Simulation summary

Task: estimate the DFT (r2SCAN) result for Ba2P2S6 (P2_1/c).
Answer: formation energy -1.39 eV per atom

Task: estimate the hybrid DFT (HSE06) result for delafossite LaCuO2.
Answer: computed least direct gap 3.97 eV, computed band gap with spin-orbit coupling 3.89 eV, density 5.39 g/cm³ and energy above competing phases -38 meV/atom